Simulation summary

4H-carborundum (P63mc, no. 186), As_{Si}-F_{C} pair, 4H polytype, charge +1, spin 1/2, on the hexagonal site of Si and the quasi-cubic site of C, about C1 symmetry, nucleus: C with 4 Si at 1.87 to 1.89 Å, 4.62 Å from the atom with the most spin
functional: r2SCAN on HSE06 geometries
remark: in a test radical the isotropic part was over 25% off the all-electron value
isotropic ¹³C hyperfine coupling a: 22.7 MHz
axial ¹³C hyperfine coupling b (A∥ = a + 2b): 1.07 MHz